Simulation summary

With r2SCAN+rVV10, we obtain for the etch step (*Si)SiBr3 + HBr(g) → *SiH + SiBr4(g) (HBr breaking the last Si-Si back bond) on Si(111) surface with each topmost Si atom bonded to one H atom (in-plane cell area of 1.15 nm²) (remark: its k-points omit Γ, so the gap may be too wide) a highest occupied level of the slab (before the step, relative to vacuum) of -5.34 eV, a lowest unoccupied level of the slab (before the step, relative to vacuum) of -3.91 eV, a highest occupied level of the slab (after the step, with any gaseous product gone, relative to vacuum) of -5.05 eV and a lowest unoccupied level of the slab (after the step, with any gaseous product gone, relative to vacuum) of -3.62 eV.
Calculations on the reaction Ga-O-H* + AlMe3 → Ga-O-AlMe2* + CH4 (next cycle's ligand exchange; following O-H* + GaMe3 → O-GaMe2* + CH4 and then O-GaMe2* + H2O → O-GaMe(OH)* + CH4 and then O-GaMe(OH)* + H2O → O-Ga(OH)2* + CH4; the grafted Ga is bonded to one O and one OH of the surface) on α-cristobalite SiO2(101) surface with 4.9 single silanol groups/nm² (simulation cell of area 1.63 nm²) with r2SCAN+rVV10 (remark: the starting surface has a lower form) yield a highest occupied level of the slab (after the step, with any gaseous product gone, relative to vacuum) of -6.53 eV, a lowest unoccupied level of the slab (after the step, with any gaseous product gone, relative to vacuum) of -1.74 eV and a change in the cell's outward dipole (after the step, with any gaseous product gone, from the surface before the step) of -0.29 e Å.
With r2SCAN+rVV10, we obtain for the etch step (*N)SiF3 + ClF3(g) → *N(ClF2) + SiF4(g) (ClF3 breaking the last Si-N back bond; once the site has reacted with 2 HF) on amorphous Si3N4 with surface concentrations [F] = 4.3 nm⁻² and [NH] = 4.3 nm⁻² (at the Si atom initially coordinated to three F at 1.57, 1.58 and 1.58 Å and one N at 1.67 Å, breaking the 1.67 Å bond, 1.16 nm² supercell) (remark: one patch of a glass that a learned potential made; one site of one small amorphous model; the surface is metastable, as it has a lower form) a highest occupied level of the slab (before the step, relative to vacuum) of -6.19 eV and a lowest unoccupied level of the slab (before the step, relative to vacuum) of -1.97 eV.
With r2SCAN+rVV10, we obtain for the reaction H* + H* → H2(g) (recombinative desorption) at neighbouring atoms of two dimers in one row (Si-H and Si-H) on H-covered Si0.25Ge0.75(001)-2×1, strained to the lattice of Si (−3.0%) (simulation cell of area 2.36 nm²) (remark: its k-points omit Γ, so the gap may be too wide; one random arrangement of the alloy) a highest occupied level of the slab (before the step, relative to vacuum) of -4.96 eV, a lowest unoccupied level of the slab (before the step, relative to vacuum) of -3.17 eV and a highest occupied level of the slab (after the step, with any gaseous product gone, relative to vacuum) of -4.96 eV.